DFT results

According to MACE-MPA-0 (machine-learned potential), Al2CuNiPt2Ti2 (P-4m2) (-1% uniaxial strain along [001]) has a volume of 14.3 Å³ per atom.
At the r2SCAN level, AuFe4Zr (F-43m) (-1% biaxial strain in the (001) plane) (remark: without LO-TO splitting) shows a highest optical phonon frequency at Γ of 363 cm⁻¹.
According to r2SCAN, Al7Zr (Fm-3m) (remark: doubtful) has a density of states N(E) averaged over approximately E_F ± 0.2 eV of 0.548 states/eV per atom.
According to EV93, Na2LiH2At (I4/mmm) has a direction-averaged optical dielectric constant of 3.782, a n_avg (long-wavelength limit, mean over directions) of 1.945 and a birefringence (n_e − n_o) of -0.073.